DFT results

[GGA-PBEsol] α-cristobalite SiO2(101) slab bearing 4.9 single silanols (≡Si-OH) per square nanometer of surface, band of the Si-O stretch of OH bonded to Si (mixed with the motion of the slab's own bonds; 2 modes per cell) at the reacting site before the step O-HfI3* + H2S → O-HfI2(SH)* + HI (earlier: HfI4 binds at O-H and loses I as HI), cell covering 1.6 square nanometres: mean internuclear distance r of the bonds taking part in the stretch = 1.625 Å